Simulation summary

| crystal | system | theory | local spin population from Voronoi analysis [electrons] |
|---|---|---|---|
| 4H-CSi | pair made of B incorporated on the Si sublattice and vanadium incorporated on the Si sublattice, 4H polytype, charge -1, spin 1/2, on the hexagonal site of Si and the quasi-cubic site of Si, about C1 symmetry, nucleus: Si with 4 C at 1.88 to 1.90 Å, 3.01 Å from the atom with the most spin | r2SCAN on HSE06 geometries | 0.007 |